1. H diffusion along the coincidence interface of Cu(111) with β-Si3N4(0001), matched at 9:1 surface cells, rotated by 0°, Si3N4 strained by -0.3% and -0.3%: RPBE (remark: the same calculation in r2SCAN missed its lab check; an idealized interface) Q ∥ [-101] (incl. any defect formation) 0.67 eV, Q ∥ [1-21] (incl. any defect formation) 0.67 eV, activation energy difference relative to bulk diffusion, along the easiest direction 0.36 eV, ΔQ + E_seg for the direction of lowest activation energy, with ΔQ = Qgb − Q_bulk -0.17 eV
2. HfN [Fm-3m], Cr diffusion by exchange with a vacancy, Hf-site species + V_Hf pair, chemical-potential range cut off by elemental precipitation or spontaneous vacancies, stability against other compounds not imposed: PBEsol on r2SCAN geometries (remark: the same calculation in r2SCAN missed its lab check; diffusion in real samples may be far faster) Hf-rich activation energy for diffusion via equilibrium vacancies 5.12 eV, N-rich activation energy for diffusion via equilibrium vacancies 3.23 eV
3. gaseous SnCl4(py), name: tetrachloro(pyridine)tin: binary-encounter-Bethe (BEB) theory on G0W0 levels//ωB97X-D3(BJ) (remark: not checked against measurements) electron-impact ionisation rate coefficient for Maxwellian electrons at kT = 2 eV 6.2e-16 m³/s, electron-impact ionisation rate coefficient for Maxwellian electrons at kT = 3 eV 5.8e-15 m³/s, electron-impact ionisation rate coefficient for Maxwellian electrons at kT = 5 eV 4e-14 m³/s, electron-impact ionisation rate coefficient for Maxwellian electrons at kT = 10 eV 2.1e-13 m³/s
4. amorphous phase of In-Ga-Zn-O with 1:3:6 cation stoichiometry, O atom (neighbours Zn at 1.90 Å (which has 4 O), Zn at 1.97 Å (4 O), In at 2.11 Å (6 O)), non-defective cell, melt-quench realization 8, spectrum broadened by 1 eV, photon energies calibrated using the experimental ZnO peak: r2SCAN with half a core hole (remark: such values missed their lab check; a learned potential made the glass) O K-edge absorption onset at a cross section of 0.25 Mb 531.49 eV, absorption-weighted mean photon energy ⟨E⟩ at the O K edge from 528 to 548 eV 538.40 eV, 1st peak energy in O K-XANES (of 2 peaks) 533.6 eV, O K-edge photoabsorption peak location (no. 2 of 2) 536.4 eV
5. one Sn atom on free-standing monolayer 1H-MoTe2 with one Mo vacancy: r2SCAN+rVV10 (remark: this method missed its lab check) binding energy at the most stable site, relative to the free atom (positive = bound) 4.20 eV, relative energy of the permeation transition state (reference: isolated atom) -2.27 eV, adsorption energy at the most stable site relative to bulk Sn, negative if more stable than the bulk -0.81 eV, E_f of the penetration transition state (μ_Sn = bulk Sn) 1.12 eV, energy relative to an adatom on the pristine sheet at its deepest site -3.00 eV, transition-state energy for passing through the sheet, relative to an adatom on the pristine sheet -1.06 eV
6. initially bare CoSi2(111), ending in a Si-Co-Si trilayer, after adsorbing 8.2 Cl per nm², 1.10 nm² cell: r2SCAN+rVV10 mean net atomic charge (Bader) before modification, surface Si that gains 1 added Cl neighbours 0.41 e, average Bader charge on surface Si atoms with 1 added Cl, after surface modification 1.01 e, mean Si–Co back-bond length before modification, for back bonds that stay intact, surface Si bonded to 1 of the added Cl 2.264 Å, average backbond length to Co after the modification for surface Si bound to 1 of the added Cl (intact backbonds only) 2.391 Å
7. bare monoclinic HfO2(001), surface Hf atom (bonded to 4 O, and to O of the adsorbate; 0.7 Å below the adsorbate-free surface's top heavy atom) beside intact adsorbed AlMe2(OiPr), coverage 0.95 per nm²: PBEsol ΔSCF on r2SCAN+rVV10 geometries (remark: its lab check passed, but had no case like this; the surface is metastable, as it has a lower form; at best metastable, as a reacted form is lower; a bond of the surface opens; less sure for a transition metal in a compound) Hf 4f7/2 relative binding energy (substrate line set to zero) 0.03 eV
8. sapphire (Al2O3), Al-site Ca next to interstitial H (Ca_Al–H_i), charge -1, spin 1/2, about C1 symmetry, nucleus: Ca with 6 O at 2.07 to 2.29 Å, part of the defect, 2.71 Å from the atom with the most spin: r2SCAN on HSE06 geometries (remark: this charge is never the stable one) ⁴³Ca quadrupolar coupling constant CQ -4.05 MHz, atomic spin population (Voronoi partitioning) -0.002 electrons
9. bare In0.5Ga0.5As(110) slab, recoil ejection of Ga from the surface, cell 1.46 nm², 0 K, Ga lying 0.84 Å below the highest atom (3 Ga-As bonds to the surface) recoiling with 11.49 eV at 50° from the outward normal, azimuth random and open, single trajectory: r2SCAN molecular dynamics displacement of Ga along the outward surface normal after 14.27 fs 0.51 Å, displacement of Ga along the outward surface normal after 29.9 fs 1.04 Å, displacement of Ga along the outward surface normal after 44.45 fs 1.50 Å, displacement of Ga along the outward surface normal after 61.23 fs 2.01 Å, displacement of Ga along the outward surface normal after 80.24 fs 2.55 Å, displacement of Ga along the outward surface normal after 97.58 fs 3.03 Å
10. bare Ta(110) surface, Cl atom (bonded to 4 Ta of the surface) of reacted TaCl5 (split into Cl3Ta (on Ta) and 2 × Cl (on Ta)), 0.81 nm⁻² coverage: PBEsol ΔSCF on r2SCAN+rVV10 geometries (remark: not checked against measurements; other products may be lower) ΔEB(Cl 2p3/2) + Φ(adsorbate-free surface), relative to the average over 5 Cl bonded to Ta in gaseous TaCl5 -1.19 eV
11. vapor-phase conversion of PtHF5 and AlH3 into PtH2F4 and AlH2F by exchange of ligands: ωB97X-D3(BJ) interatomic distance R(Pt-H) of the newly created bond in the first product 2.15 Å, Mayer bond order of the first product's new platinum–hydrogen bond 0.00, Hirshfeld charge q(Pt) in the first product 0.69 e, newly formed Al–F bond distance in product 2 1.66 Å, Al–F Mayer bond order in the second product (new bond) 1.08, Hirshfeld charge on Al in the second product 0.61 e
12. the gas-phase protolysis WBr5 + H2O2 → W(OOH)Br4 + HBr: ωB97M-V//ωB97X-D3(BJ) (remark: this method missed its lab check on activation energies; strong spin-orbit coupling is left out) 298 K activation enthalpy for the doublet channel measured from the separated-reactant asymptote 15.8 kJ/mol
13. monoclinic ZrO2 [P2_1/c], Zr-site Ge next to Zr-site Si (Ge_Zr–Si_Zr), charge +1, C1 symmetry, local vibrational mode: the 2nd highest of 3, mainly a stretch of O-Si: HSE06 at r2SCAN's lattice (remark: its lab check passed, but had no case like this) harmonic vibrational frequency 899 1/cm
14. Si0.5Ge0.5(100)-(2×1), with one F on each dimer atom, etch step F2(g) → F (on a further Ge and a further Si) + F (on the site's neighbour Si), with the surface's Ge-Si parted (the first reaction of F2 near the Ge-Si dimer bond of (*Ge)(*Si)(*SiF)GeF), at a site with one Ge that starts bonded to F at 1.75, Si at 2.40, Si at 2.47 and Ge at 2.44 Å, 1.22 nm² cell: transition-state theory on RPBE//r2SCAN+rVV10 (remark: r2SCAN+rVV10 missed its lab check on barriers; another bond may react more easily; one random arrangement of the alloy; the saddle may be that of another motion) common logarithm of the rate in s⁻¹ per empty site for crossing the barrier from the gas at 1 Torr and 25 °C 0.7, common logarithm of the rate in s⁻¹ per empty site for crossing the barrier from the gas at 1 Torr and 250 °C 2.0, common logarithm of the rate in s⁻¹ per empty site for crossing the barrier from the gas at 1 Torr and 600 °C 2.8
15. luzonite-type Ga3AlAs4, Ga-site Hf (Hf_Ga), chemically ordered alloy: r2SCAN with HSE06 band edges (remark: such peaks were too low in GaN; this method missed its lab check on levels) photoluminescence peak energy for radiative recombination of a valence-band hole with the defect in charge state 0 1.27 eV
16. TiO2(001) (anatase, hydroxylated, terminal OH at 4.7 nm⁻²), Mo atom (bonded to O and 4 Cl, and to O of the surface) of intact adsorbed MoOCl4, 0.78 nm⁻² coverage: r2SCAN+rVV10 (remark: the real surface's full reconstruction is left out) Mo–O bond length 1.65 Å, minimum Mo–Cl bond length 2.30 Å, longest Mo–Cl bond length 2.34 Å, distance from adsorbate Mo to the bonded surface O atom 2.35 Å, height above the topmost non-hydrogen atom of the adsorbate-free surface 2.4 Å
17. a-GeS2, reaction S-S + HBr → S-Br + H-S of one molecule with one S-S bond, at one 2.06 Å bond picked as typical, with the attacked S bonded to 1 S and 1 Ge, and the leaving S to 1 S and 1 Ge at an angle of 102° to the bond, before the molecule comes: r2SCAN+rVV10 (remark: a learned potential made the glass) Bader atomic charge Q of the attacked sulfur centre -0.32 e, atoms-in-molecules (AIM) net charge of the leaving sulfur -0.32 e
18. alpha-quartz GeO2 [P3121], F on O's site next to F on O's site, charge +1, spin 1/2, about C1 symmetry, nucleus: O with 2 Ge at 1.73 to 1.74 Å, 1.73 Å from the atom with the most spin: DFT-HSE06 (remark: this charge is never the stable one) oxygen-17 hyperfine interaction tensor eigenvalue closest to zero -126 MHz, ¹⁷O principal hyperfine coupling constant (middle by magnitude) -126 MHz, ¹⁷O principal hyperfine coupling constant (largest in magnitude) -157 MHz, core spin-polarisation contribution to A_iso(¹⁷O) 5.00 MHz
19. the reaction Ru(acac)3* → Ru(acac)2* + acac* on Al-terminated RuAl(100) precovered with 2.5 CH3 per nm², 1.61 nm² cell, acac: acetylacetonate: harmonic transition-state theory on optB88-vdW//rev-vdW-DF2 (remark: the same calculation in rev-vdW-DF2 missed its lab check on clean surfaces' barriers; DFT didn't follow the whole path; may be too fast, as any rise to the separated fragments isn't counted) log10 of the forward rate constant in s⁻¹ at 200 °C 10.9, log10 of the forward rate constant in s⁻¹ at 300 °C 11.2, log10 of the forward rate constant in s⁻¹ at 400 °C 11.4
20. hydroxyl-covered hexagonal La2O3(0001) bearing 10.0 OH groups per square nanometer, N atom (in C7H12NOZr; bonded to 2 C and Zr; accepting an H bond from O) of the adsorbed product of the step O-Zr(C5H5)(NMe2)2* + H2O → O-Zr(C5H5)(NMe2)(OH)* + HNMe2 (earlier: ZrCp(NMe2)3 binds at O-H and loses NMe2 as HNMe2), 0.83 nm⁻² coverage: r2SCAN on r2SCAN+rVV10 geometries (remark: one of several forms of this termination; the surface is metastable, as it has a lower form; the product may have lower forms) Q_Bader of N (ground state) -1.27 e
21. N at the Σ9 (114)[1-10] symmetric tilt grain boundary in fcc Cu, interstitial, 3.69 solute atoms per nm²: LAK + Landauer transport (remark: the same calculation in r2SCAN missed its lab check on pure metals' clean boundaries; a lower structure may exist; may not be converged) excess specific resistance relative to the clean boundary 0.313 fΩ m², specific resistance 0.435 fΩ m², mean electron reflectivity 33.0 %, Landauer–Büttiker conductance per unit area 0.7576 ×10¹⁵ S/m²
22. decomposition of SiH3CH3* to CH3* + SiH3* on t-MoSi2(112) with Si termination and a precoverage of 19.4 Mo/nm², in-plane cell area 1.24 nm²: optB88-vdW//rev-vdW-DF2 (remark: the same calculation in rev-vdW-DF2 missed its lab check on clean surfaces' barriers; an adsorbed state may be short-lived; it may split as it lands) activation barrier relative to the adsorbed reactant 0.56 eV
23. H-passivated Si(100)-2×1 surface made up of H–Si–Si–H dimers, band of the symmetric B-Cl stretch of Cl bonded to B (mixed with the Si-B stretch of B bonded to two Cl and Si; motion of the slab's own bonds; the lower in wavenumber of 2 such; one mode per cell) at the reacting site after the step Si-H* + BCl3 → Si-BCl2* + HCl, in-plane cell area of 1.2 nm²: rev-vdW-DF2 (remark: the product may have lower forms) mean internuclear distance r of the bonds taking part in the stretch 1.758 Å
24. a-HfO2 on monolayer WSe2, O atom (bonded to 2 Hf at 1.96 to 2.00 Å with an angle of 107°; 3.9 Å from the defect's centre; 0.8 Å into the amorphous HfO2 from the interface) at a Se vacancy with added 2 H (charge 0; 2.0 Å into the monolayer WSe2 from the interface) in a stack: r2SCAN ΔSCF on HSE06+D3(BJ) geometries (remark: atoms' shifts narrowly missed their lab check; one small model of the interface) O 1s binding energy shift relative to the average inside the defect-free amorphous HfO2 -0.63 eV
25. amorphous phase of In-Ga-Zn-O with 1:1:4 cation stoichiometry, O atom (neighbours Ga at 1.84 Å (which has 4 O), Ga at 1.85 Å (3 O), Zn at 1.95 Å (4 O); 2.91 Å from the defect) at an O vacancy with one H 2.5 Å away (charge 0; as H on metal; the missing O was bonded to 1 In, 1 Ga and 2 Zn; the metals nearest to the vacant site are Ga at 1.8 Å, Zn at 2.1 Å, In at 2.4 Å, Zn at 2.5 Å and Ga at 3.3 Å): HSE06 on r2SCAN geometries (remark: not checked against measurements; a learned potential made the glass; this form is never the stable one in HSE06) isotropic ¹⁷O hyperfine constant a_iso -26.6 MHz, oxygen-17 principal hyperfine parameter A of smallest magnitude -14.5 MHz, intermediate-magnitude ¹⁷O A-tensor principal component -14.9 MHz, largest-magnitude ¹⁷O A-tensor principal component -50.5 MHz
26. amorphous phase of In-Ga-Zn-O with 4:1:1 cation stoichiometry, O atom (bonded to 3 In and 1 Zn; 2.61 Å from the defect) at an O vacancy with one H 3.6 Å away (charge -1; as H on metal; the missing O was bonded to 2 In, 1 Ga and 1 Zn; the metals nearest to the vacant site are Zn at 1.8 Å, In at 1.8 Å, Zn at 2.5 Å, In at 2.7 Å and In at 3.5 Å): DFT-r2SCAN (remark: such values missed their lab check; a learned potential made the glass; it may ionize in a larger cell; metals trap two of the electrons, and in HSE06 such forms are almost never as stable as charge +1) NQCC C_Q for ¹⁷O 2.38 MHz, EFG asymmetry parameter η 0.34
27. Al2SeTe2 quintuple layer of α-In2Se3 type (Te-Al-Te-Al-Se from the top), polar form = the one with the fourfold metal at the bottom, this one polar too but AbBaC-stacked, on a lattice relaxed for itself: DFT-r2SCAN (remark: not checked against measurements) energy relative to the polar phase -9.68 meV per 5-atom cell
28. amorphous phase of In-Ga-Zn-O with 3:1:1 cation stoichiometry, O atom (bonded to 3 In and 1 Zn; 3.14 Å from the defect) at an O vacancy (charge 0; the missing O was bonded to 3 In; nearest metals In at 1.7 Å, In at 1.9 Å, In at 2.0 Å, In at 3.6 Å and Zn at 3.7 Å): HSE06 on r2SCAN geometries (remark: such values missed their lab check; a learned potential made the glass) NQCC C_Q for ¹⁷O 1.61 MHz
29. bare Cu2O(111), C atom (in C8H21N2Si; bonded to 3 H and C; one of 5 alike) of reacted SiH2(NHtBu)2 (split into C8H21N2Si (on Cu and O) and OH (with O from the slab, with no bond to the surface)), coverage 0.81 per nm²: r2SCAN ΔSCF on r2SCAN+rVV10 geometries (remark: not checked against measurements; another termination may be more stable; the surface is metastable, as it has a lower form; includes a rearrangement of the slab; other products may be lower) core-level C 1s binding-energy shift (relative to C bonded to 3 H and C in gaseous SiH2(NHtBu)2) -0.40 eV, initial-state part of the C 1s shift (relative to C bonded to 3 H and C in gaseous SiH2(NHtBu)2) 1.35 eV, final-state (screening) part of the C 1s shift (relative to C bonded to 3 H and C in gaseous SiH2(NHtBu)2) -1.75 eV
30. reaction AlH2(acac)* → AlH(acac)* + H* on Al/Cu-terminated θ-CuAl2(101), acac: acetylacetonate: harmonic transition-state theory on optB88-vdW//rev-vdW-DF2 (remark: the same calculation in rev-vdW-DF2 missed its lab check on barriers; the surface itself rearranges) log10 of the forward rate constant in s⁻¹ at 200 °C 10.7, log10 of the forward rate constant in s⁻¹ at 300 °C 11.0, log10 of the forward rate constant in s⁻¹ at 400 °C 11.3, log10(k_rev/s⁻¹) at 300 °C, per site at unit coverages 8.5, log10 of the fraction of gas-phase collisions with the surface that lead to reaction at 300 °C 0.0
31. orthorhombic Hf0.5Zr0.5O2(100) on amorphous SiO2, Zr atom (bonded to 1 N at 2.02 Å and 7 O at 2.12 to 2.54 Å; bonded to the added N; 1.4 Å into the orthorhombic Hf0.5Zr0.5O2 from the interface) at an O vacancy with added N (charge +1; 0.6 Å into the orthorhombic Hf0.5Zr0.5O2 from the interface) in a stack: PBEsol ΔSCF on HSE06 geometries (remark: atoms' shifts narrowly missed their lab check; one small model of the interface; the alloy is an ordered stand-in; includes a wider rearrangement of the stack) Zr 3d CLS vs. the same atom with the defect absent 0.04 eV, Zr 3d core-level shift in the initial-state approximation, with respect to the same atom in the absence of the defect 0.18 eV, final-state contribution to the Zr 3d core-level shift relative to the same atom without the defect -0.14 eV
32. AlN(0001) with 0.75 ML OH and 0.25 ML H2O together capping every top Al atom, surface O atom (bonded to 2 H and Al; donating 2 H bonds to O; level with the adsorbate-free surface's top heavy atom; one of 2 alike) beside reacted SiH2Cl2 (split into ClH2Si (on O) and Cl (with no bond to the surface)), 1.00 nm⁻² coverage: HSE06 ΔSCF on r2SCAN+rVV10 geometries (remark: its lab check passed, but had no case like this; the slab has an unscreened polarization field; the surface is metastable, as it has a lower form; the slab's own field lowers the top's lines by roughly 0.55 eV against the substrate's; other products may be lower) O 1s binding energy (referenced to the vacuum level of the adsorbate-free surface, calibrated to one measured line) 538.11 eV